Q: What does r²SCAN-D4/SMD//B3LYP-D4 with 12 explicit outer waters give for the aqueous equilibrium [Bi(H2O)8]³⁺ + C3H3N2⁻ ⇌ [Bi(C3H4N2)(OH)(H2O)5]²⁺ + 2 H2O (ligand, in any protonation state: imidazole) (remark: the same calculation in ωB97M-V/SMD missed its lab check; the method's mean absolute error on like measurements is 1.9 log units)?
A: The common logarithm of the equilibrium binding constant at 25 °C is 15.7.

Task: estimate the r²SCAN result for a Ga atom (bonded to 4 O; 2.83 Å from the defect) at interstitial H (charge -1; as H on metal; nearest metals In at 1.7 Å, Ga at 2.6 Å, Zn at 2.7 Å, Ga at 2.8 Å and Zn at 3.1 Å) in amorphous multicomponent oxide with In, Ga and Zn cations in a mole ratio of 2:1:3 (remark: not checked against measurements; a learned potential made the glass; usually not the lowest form at this charge; includes a lasting rearrangement of the glass; without the cell's charged background, about 0.2 eV higher per unit of positive charge; with the core hole its sign may differ).
Answer: initial-state ΔBE(Ga 1s) vs. the Ga mean in the defect-free film -0.11 eV and initial-state chemical shift of the Ga 1s XPS binding energy from the same atom's defect-free value 0.07 eV

Q: What does r²SCAN+rVV10 give for one iridium atom on an unsupported, defect-free monolayer of 1H-WS2 (remark: not checked against measurements)?
A: The barrier to cross the sheet from its landing position is 3.71 eV.

Q: What does ωB97X-D3(BJ) give for the transition state for gas-phase ligand exchange between SiH(CH3)3 and AlH3 to give SiH2(CH3)2 and AlH2(CH3) (on the singlet surface)?
A: The unsigned imaginary frequency ν_i is 294 cm-1, the d(Si–Al) of the additional bond between the reactants is 2.65 Å, the Mayer bond order of the additional Si–Al bond between the two reactants is 0.30 and the net Hirshfeld charge on the first reactant moiety is 0.09 e.

Q: What does PBEsol give for Sr-substituted m-phase ZrO2 (P21/c) with a Sr cation fraction of 3.12% and a compensating O-vacancy fraction of 1.56% (epitaxial constraint: polar phase (001), biaxial strain -1%, orientation of lowest energy for this phase, 1 SQS, Zr31SrO63) (remark: not checked against measurements)?
A: The mean static dielectric constant at fixed strain is 20.1, the clamped static out-of-plane κ for the long axis along the film normal and the 2-fold axis in the film plane is 17.0, the mean optical dielectric constant is 5.27, the lowest principal low-frequency permittivity at constant strain, electronic plus ionic is 16.7, the intermediate principal static κ at fixed strain is 21.5 and the largest principal static relative permittivity ε^S is 22.2.

Task: estimate the optB88-vdW//r²SCAN+rVV10 result for the reaction Ru(EtCp)* + H2 → RuH* + EtCpH on AlN(0001), with NH2 on three in four of the top Al atoms and NH3 on the rest, carrying the product of N-H* + Ru(EtCp)2 → N-Ru(EtCp)* + EtCpH (surface cell area 1.00 nm²) (remark: not checked against measurements; a structure isn't fully relaxed; the polar slab has an unscreened field; the precursor's own reaction is doubtful; the reference surface relaxed to a lower form).
Answer: net reaction energy with reactants and products at infinite separation 3.50 eV and energy cost of desorbing the volatile by-product 2.51 eV

Q: What does r²SCAN give for the Ru(Ti) defect in Ti3SiC2 [P63/mmc, No. 194] (lowest-energy inequivalent site)?
A: The net Bader charge of ruthenium is 0.03 e, the Ru site moment, m(Ru) is 0.0 μB, the relaxation volume ΔV_rel is -3.8 Å³, the closest Ru-C contact is 2.15 Å and the closest Ru-Si contact is 2.54 Å.

Task: estimate the DD-PBE0 result for N on O's site in amorphous In-Ga-Zn oxide (In:Ga:Zn = 5:1:6) (at an O site originally bonded to Ga at 1.84 Å, In at 2.06 Å, In at 2.16 Å, Fermi level at the conduction band minimum, against ½N2 and ½O2) (remark: a learned potential made the glass; not checked against measurements, and a related check on crystals missed; one site in one model).
Answer: E^f (q = +1) 6.09 eV and E^f (q = -1) 3.64 eV

Task: estimate the r²SCAN with HSE06 band edges result for S on O's site in Pb2ZrTiO6 [R3m] (on the 9b site with 1 Ti + 1 Zr neighbours at a mean 2.05 Å) (remark: a further charge may be stable).
Answer: highest stable charge q 6 e and lowest stable charge state 0.00 e

Q: What does r²SCAN ΔSCF give for the H(i)–B(C) complex in C [Fd-3m, No. 227] (charge 0, atom: C with 1 B at 1.53 Å and 3 C at 1.53 Å, 1.5 Å from the defect) (remark: such values missed their lab check)?
A: The C 1s core-electron binding energy shift (ΔCEBE) relative to the pristine lattice is -0.97 eV, the initial-state contribution to the C 1s core-level shift relative to the perfect crystal is -1.07 eV and the final-state contribution to the C 1s core-level shift relative to the perfect crystal is 0.10 eV.

Task: estimate the PBEsol result for bcc Mo Σ5 (001) twist grain boundary containing P (1 solute atom per 0.99 nm²) (remark: the same calculation in r2SCAN missed its lab check).
Answer: minimum segregation energy over all sites, relative to a substitutional site in bulk Mo (negative if bound) -1.51 eV

Q: What does r²SCAN give for the hcp Ru(0001) / 7.2 Cl atoms per nm² / CsCl-type RuAl(110) junction (listed from the bottom up, matched at 15:8 surface cells, strained by up to 2%, close-packed rows parallel) (remark: an idealized interface; a lower structure may exist)?
A: The Q_Bader/A of the Cl is -4.9 e/nm².

Task: estimate the r²SCAN result for a Ga atom (bonded to 4 O; 2.26 Å from the defect) at an O vacancy (charge +2; the missing O was bonded to 1 In, 1 Ga and 1 Zn; nearest metals Ga at 2.3 Å, Zn at 2.4 Å, In at 2.5 Å, Ga at 2.7 Å and Zn at 3.2 Å) in amorphous multicomponent oxide with In, Ga and Zn cations in a mole ratio of 1:3:6 (remark: not checked against measurements; a learned potential made the glass; without the cell's charged background, about 0.2 eV higher per unit of positive charge; with the core hole its sign may differ).
Answer: initial-state ΔBE(Ga 1s) vs. the Ga mean in the defect-free film 0.01 eV and initial-state chemical shift of the Ga 1s XPS binding energy from the same atom's defect-free value -0.28 eV

Q: What does harmonic transition-state theory on r²SCAN+rVV10//rev-vdW-DF2 give for the reaction SiFI2* → SiI2* + F* on Si-terminated IrSi(011) (axes b < a < c) (remark: the same calculation in rev-vdW-DF2 missed its lab check on barriers)?
A: The log10 of the forward rate constant in s⁻¹ at 200 °C is 7.7, the log10 of the forward rate constant in s⁻¹ at 300 °C is 8.6, the log10 of the forward rate constant in s⁻¹ at 400 °C is 9.2 and the log10 of the reverse rate constant in s⁻¹ at 300 °C, per site at unit coverages is 2.7.

Q: What does harmonic transition-state theory on RPBE//rev-vdW-DF2 give for HCN(ads) → CN(ads) + H(ads) on Si-terminated NbSi2(10-12) (remark: the surface itself rearranges; the barrier may be far too high, as the path may not begin at the reactant's lowest pose)?
A: The log10 of the forward rate constant in s⁻¹ at 200 °C is 2.6, the log10 of the forward rate constant in s⁻¹ at 300 °C is 4.6, the log10 of the forward rate constant in s⁻¹ at 400 °C is 6.0, the log10 of the reverse rate constant in s⁻¹ at 300 °C, per site at unit coverages is 6.1 and the base-10 logarithm of the reactive sticking coefficient at 300 °C is -1.5.

Task: estimate the rev-vdW-DF2 result for iodine adatom layer on the aluminum-terminated Al3Ti(110) surface (supercell area of 1.4 nm²).
Answer: Φ at 5.7 adsorbates per nm² 4.88 eV, mean Bader partial charge summed over each adsorbate, at 5.7 adsorbates per square nanometer -0.65 e, Φ at 6.4 adsorbates per nm² 5.03 eV and mean Bader partial charge summed over each adsorbate, at 6.4 adsorbates per square nanometer -0.63 e

Task: estimate the r²SCAN+rVV10 result for an O atom (bonded to H and O; donating an H bond to O) of intact adsorbed H2O2 on clean amorphous InGaZnO4 (at a coverage of 0.86/nm²) (remark: one small patch, and a learned potential made the glass; at best metastable, as a reacted form is lower).
Answer: bond distance R(O–H) 1.00 Å, bond distance R(O–O) 1.45 Å, H···acceptor distance of the hydrogen bond donated to O 1.65 Å and Δz above the uppermost heavy atom of the adsorbate-free surface -0.3 Å

Q: What does r²SCAN+rVV10 give for the reaction Zr* + 4 F* + 2 SiCl4(g) → Zr vacancy + ZrF2Cl2(g) + 2 SiFCl3(g) at a top Zr atom (originally bonded to 6 F) on (100) surface of β-ZrF4 (1.54 nm² supercell) (remark: this method missed its lab check on which materials etch)?
A: The net reaction energy per atom removed is 2.76 eV.

Q: What does HSE06 ΔSCF on r²SCAN+rVV10 geometries give for a surface N atom (bonded to 2 H and Si, and to Mo of the adsorbate; 0.1 Å below the adsorbate-free surface's top heavy atom; N-Si 1.80 Å, N-adsorbate Mo 2.35 Å) beside intact adsorbed MoO2Cl2 on Si(100)-(2×1):H,NH2 with one of each on every dimer and all NH2 along the same edge of the row (at a coverage of 0.85/nm²) (remark: its lab check passed, but had no case like this; at best metastable, as a reacted form is lower)?
A: The N 1s XPS peak position on a binding-energy scale zeroed at the adsorbate-free surface's vacuum level and calibrated with one measured line is 403.20 eV.

Task: estimate the TASK result for a stack of amorphous SiO2 on β-Ga2O3(010) (interface index 2) (remark: one small model of the interface; the same calculation in HSE06 missed its lab check).
Answer: valence band offset (VBM of β-Ga2O3 less that of amorphous SiO2) -0.22 eV and conduction band offset (CBM of amorphous SiO2 less that of β-Ga2O3) 4.50 eV

Q: What does RPBE on rescaled rev-vdW-DF2 geometries give for a single F impurity on a lattice site in the uppermost plane of the stepped (211) surface of Rh (optimized geometry has F off its nominal site) (remark: the same calculation in rev-vdW-DF2 missed its lab check on pure metals)?
A: The substitution energy of F for Rh (F referenced to gas-phase HF minus ½ H2, Rh to solid Rh) is 0.19 eV and the segregation energy relative to the equivalent site 4.5 Å below the surface (negative if this site is favored) is -3.68 eV.

Task: estimate the r²SCAN+rVV10 result for a single S vacancy in suspended monolayer 2H-MoS2 subjected to 2% equibiaxial tension (remark: not checked against measurements).
Answer: ΔH_f for q = 0 with α-S as the reservoir 3.24 eV, neutral defect formation energy (Mo-rich) 1.88 eV and neutral defect formation energy (S-rich) 3.24 eV

Q: What does r²SCAN on r²SCAN+rVV10 geometries give for one Ar atom in methylated silica glass (SiCOH) with three Si atoms for every two methyl groups (simulation cell Si27C18O45H54) (lowest-energy site in one cell, centered 3.14 Å from the nearest atom of the pristine glass, shortest contact Ar–H 3.19 Å) (remark: not checked against measurements; the glass is a bond-switching model)?
A: The binding energy of the dissolved species in the host (free gas as zero, negative if bound) is -0.06 eV.

Q: What does PBEsol ΔSCF on r²SCAN geometries give for the As(Si)–Al(Si) complex in alpha-quartz SiO2 (charge 0, atom: Al with 4 O at 1.71 to 1.81 Å, part of the defect) (remark: such values missed their lab check, which had only other elements)?
A: The Al 2p binding energy minus that of aluminum substituting for silicon in charge state -1 is 1.27 eV.

Q: What does PBEsol give for rutile TiO2 with 2 In for Ti and 2 interstitial Li in 8 formula units (lowest arrangement found, stress-free, space group C2, the ideal rutile cell's axes a ≤ b, single domain at 0 K and fixed strain) (remark: the same calculation in r2SCAN+rVV10 missed its lab check; the cell is polar, so this may be a frozen ferroelectric's response; undoped rutile TiO2 comes out much too soft)?
A: The ⟨ε_s⟩ is 61.9, the static dielectric constant ε_0 in the a direction is 43.1, the static dielectric tensor component ε_bb is 45.7 and the static dielectric constant along c is 96.9.

Task: estimate the harmonic transition-state theory on rev-vdW-DF2 result for the surface reaction TaCl4(a) → TaCl3(a) + Cl(a) on the N termination of ε-TaN(10-11) (remark: this method missed its lab check on barriers).
Answer: log10 of the forward rate constant in s⁻¹ at 200 °C 10.7, log10 of the forward rate constant in s⁻¹ at 300 °C 11.0, log10 of the forward rate constant in s⁻¹ at 400 °C 11.3 and log10 of the reverse rate constant in s⁻¹ at 300 °C, per site at unit coverages 4.6

Task: estimate the ωB97X-D3(BJ) result for gaseous SiEtCl3⁻ (doublet, anion of: trichloro(ethyl)silane).
Answer: Si–C interatomic distance (central atom to ligand) 1.891 Å, shortest Si–Cl bond length (central atom to ligand) 2.122 Å, largest Si–Cl separation between centre and ligand 2.285 Å, smallest C–Si–Cl valence angle 96 deg, maximum C-Si-Cl angle 104 deg and smallest Cl–Si–Cl bond angle 99 deg

Q: What does B3LYP-D4/C-PCM give for the second transition state in the aqueous cleavage of the Si-Cl bond of Si(SiH3)3-Cl (a cluster model of silicon after a halogen's etch) by acid hydrolysis with H3O⁺ (3 further explicit waters, etchant at 1 mol/L, associative path; at this point: Si-Cl breaks and H transfer)?
A: The Si–Cl distance to the leaving group is 3.052 Å and the imag. freq. (abs. value) is 539 cm-1.

Task: estimate the r²SCAN result for S substituting for Sc at the coincidence interface of Al3Sc(111) with Ti-terminated TiN(111) (A = 0.87 nm² per solute, coincidence lattice of 1:4 surface meshes, azimuthal rotation 0°, TiN strained by -3.4% and -3.4%) (remark: not checked against measurements; an idealized interface, with no sites tried inside the TiN; the conductor would break within itself first).
Answer: free-surface segregation energy (substitutional, bulk Al3Sc reference, solute on the Al3Sc fracture face, negative = binding) -2.15 eV

Q: What does r²SCAN give for a-In-Zn-O (In:Zn = 1:3) containing an H_i defect (-1 charge state, OH with O bonded to Zn×2 (2.04/2.14 Å) and In (2.21 Å), d(H···O) = 1.53 Å to the next O) (remark: a learned potential made the glass; this method's wavenumbers just missed their lab check)?
A: The O-H stretching frequency in the harmonic approximation is 2730 cm-1, the d(O–H) is 1.015 Å and the q_Bader(H) is 0.62 e.

Q: What does binary-encounter-Bethe (BEB) theory on Hartree-Fock orbitals with an ωB97M-V threshold give for gaseous B(CF3)Cl2 (name: dichloro(trifluoromethyl)borane) (remark: not checked against measurements)?
A: The σ_ion (total, electron impact, 200 eV) is 9.35 Å², the σ_ion (total, electron impact, 500 eV) is 5.85 Å² and the σ_ion (total, electron impact, 1000 eV) is 3.65 Å².

Task: estimate the HSE06 result for the H(i)–Al(Si) complex in β-Si3N4 (charge -1, spin 1/2, about Cs symmetry, nucleus: Si with 4 N at 1.73 to 1.74 Å, 2.71 Å from the atom with the most spin) (remark: this charge is never the stable one; the isotropic part lacks core polarization).
Answer: isotropic part of the ²⁹Si hyperfine tensor -1.80 MHz and b(²⁹Si) (A∥ = a + 2b) -0.46 MHz